Calculated properties

With DFT-PBEsol, we obtain for the barium hafnium zirconium oxide Ba$_{3}$HfZr$_{2}$O$_{9}$ (Cmmm, no. 65) an electron effective mass of 0.47 m₀.
With vdW-DF-C09, we obtain for ordered Al$_{0.75}$In$_{0.25}$N (Cm, no. 8) a calculated lowest direct bandgap of 2.393 eV.